{"formula": "boron monoselenide (BSe)", "sg": "R-3m", "case": "+1% biaxial strain in the (0001) plane", "xc": "r2SCAN+D3(BJ)", "lattice parameter a [angstrom]": 3.284, "volumetric mass density [g/cm^3]": 4.541, "mean NN distance [angstrom]": 1.892, "minimum first-shell coordination distance d_min of Se [angstrom]": 2.104, "longest Se bond length in the first coordination shell [angstrom]": 2.104}
{"formula": "Au2AgIn2Sn intermetallic", "sg": "P-4m2", "xc": "PET-OMAD-S (machine-learned potential)", "bulk modulus [GPa]": 74}
{"formula": "TaRu5", "sg": "Cmmm", "xc": "HSE12s", "minimum optical phonon frequency ω_min at the Γ point (imaginary modes negative) [cm-1]": 97.90}
{"formula": "Ag2HgSnSe2S2", "sg": "C2", "xc": "BEEF-vdW", "enthalpy of formation [eV atom⁻¹]": -0.23}
{"formula": "Hf2VMo2 intermetallic", "sg": "R-3m", "xc": "DFT-HSE06", "minimum optical phonon frequency ω_min at the Γ point (imaginary modes negative) [cm-1]": 114.4}
{"formula": "Ti2N2O", "sg": "C2/m", "case": "on the lattice of Hf2N2O", "xc": "DFT-r2SCAN", "minimum optical phonon frequency ω_min at the Γ point (imaginary modes negative) [cm-1]": -206.0}
{"formula": "ZrFe5O3 (zirconium iron oxide)", "sg": "P31m", "case": "on the lattice of ZrTi5O3", "xc": "DFT-PBEsol", "minimum optical phonon frequency ω_min at the Γ point (imaginary modes negative) [cm-1]": 78.96}
{"formula": "Ru7Rh intermetallic", "sg": "Fm-3m", "xc": "DFT-r2SCAN", "electron-phonon coupling constant λ": 0.749, "300 K electron mean free path [nm]": 5.589}
{"formula": "Bi2Pd intermetallic", "sg": "C2/m", "xc": "PBEsol+DMFT", "maximum dynamically screened moment of a d shell in the paramagnetic state [μ_B]": 0.019, "largest equal-time local magnetic moment of any d shell [μ_B]": 0.690, "quasiparticle mass enhancement 1/Z": 1.008}
{"formula": "ordered Ta0.5Nb0.5Co5", "sg": "C2/m", "xc": "rVV10", "N(E) within ~0.4 eV of E_F [states/eV per atom]": 1.138, "spin polarization near E_F [%]": -36.51, "largest single-site spin moment (m_max) [μ_B]": 1.287}
{"formula": "ordered In0.6Al0.4P0.8Sb0.2", "sg": "R3m", "case": "+4.5% biaxial strain in the (0001) plane, other dimensions held", "xc": "DFT-r2SCAN", "N(E) within ~0.2 eV of E_F [states/eV per atom]": 0.022, "strain energy [meV atom⁻¹]": 46.28, "average in-plane stress (σ_xx + σ_yy)/2 (tensile > 0) [GPa]": 5.901}
{"formula": "MoPt3Zn2 intermetallic", "sg": "P4/mmm", "xc": "PET-OMat-S (machine-learned potential)", "bulk modulus [GPa]": 192}
{"formula": "chalcopyrite magnesium germanium diphosphide", "xc": "DFT-r2SCAN", "lattice parameter a [angstrom]": 5.757, "lattice constant c [angstrom]": 10.62, "volumetric mass density [g/cm^3]": 3.000, "mean NN distance [angstrom]": 2.382, "experiment": "MgGeP2 (sphalerite, F-43m): density = 2.92 g/cm³ (298 K, X-ray)"}
{"formula": "ordered InPSTe2.5Se0.5", "sg": "P1", "case": "+1% uniaxial strain along [010]", "xc": "DFT-PBEsol", "remark": "without LO-TO splitting", "highest Γ-point phonon frequency [cm-1]": 505}
{"formula": "YAlF6 (yttrium aluminum fluoride)", "sg": "Fm-3m", "xc": "DFT-PBEsol", "minimum optical phonon frequency ω_min at the Γ point (imaginary modes negative) [cm-1]": 23.24, "mean clamped-ion dielectric constant": 1.969, "long-wavelength refractive index n_∞ averaged over polarisation directions": 1.403, "extraordinary minus ordinary refractive index": 0.000}
{"formula": "YScZnAg intermetallic", "sg": "F-43m", "xc": "optB88-vdW", "volume per atom [A^3/atom]": 21.5}
{"formula": "Pb2NH", "sg": "P-3m1", "xc": "PET-MAD-S 1.6 (machine-learned potential)", "volume per atom [A^3/atom]": 17.5}
{"formula": "SrSnBr6 (strontium tin bromide)", "sg": "Fm-3m", "xc": "SevenNet-0 (machine-learned potential)", "bulk modulus [GPa]": 15}
{"formula": "B11 TiAu", "sg": "P4/nmm", "case": "+2.4% uniaxial strain along [001], other dimensions held", "xc": "DFT-PBEsol", "remark": "without LO-TO splitting", "highest Γ-point phonon frequency [cm-1]": 277}
{"formula": "antiperovskite tetracobalt nitride", "case": "-3% biaxial strain in the (111) plane", "xc": "SevenNet-0 (machine-learned potential)", "volume per atom [A^3/atom]": 10.1}
{"formula": "GaAl2Sb3 (gallium aluminum antimonide)", "sg": "C222", "xc": "DFT-r2SCAN", "remark": "without LO-TO splitting", "highest Γ-point phonon frequency [cm-1]": 335}
{"formula": "ordered AuAlSe0.5S1.5", "sg": "Cm", "case": "on the lattice of Au2Ga2SeS3", "xc": "DFT-r2SCAN", "minimum optical phonon frequency ω_min at the Γ point (imaginary modes negative) [cm-1]": 55.27}
{"formula": "MoSnPtS6", "sg": "Cm", "xc": "rVV10", "minimum optical phonon frequency ω_min at the Γ point (imaginary modes negative) [cm-1]": 55.23}
{"formula": "Fr2AgAsCl6", "sg": "Fm-3m", "case": "-2.4% biaxial strain in the (001) plane", "xc": "DFT-r2SCAN", "static dielectric constant ε_0": 18.7}